First-principles data

## La_Hf–V_O pair at the 180° (010) DW in polar o-phase Hf0.5Zr0.5O2 (Pca2_1), X_2^- mode changes sign across the DW, polar layers unshifted (locally Pbca), [001] layered cation ordering, q = +1, pair at (0, 0, 0) and (-0.25, -0.25, -0.25) in the nonpolar reference cell, O_3c site, 1 pair/53 Å² of DW, DW motion by O shifts across the cation plane
PBEsol on r2SCAN+rVV10 geometries results
remark: not checked against measurements; uncorrected for its images' field, which can attract the wall
barrier for the wall to step through the defect (easier direction): 0.612 eV
barrier for the wall to step through the defect (harder direction): 1.714 eV
highest overall climb for the wall to pass the defect (easier direction): 0.830 eV
highest overall climb for the wall to pass the defect (harder direction): 1.924 eV

## Mg replacing Al at the 180° (10-10) DW in wurtzite-phase AlN, inversion boundary IDB* with zigzag structure, defect with q = -1, periodic wall area 93 Å² per defect, wall moved without bending
LDA on r2SCAN+rVV10 geometries results
remark: not checked against measurements; uncorrected for its images' field, which can attract the wall
barrier for the wall to step through the defect (easier direction): 2.862 eV
barrier for the wall to step through the defect (harder direction): 3.069 eV
highest overall climb for the wall to pass the defect (easier direction): 3.080 eV
highest overall climb for the wall to pass the defect (harder direction): 3.119 eV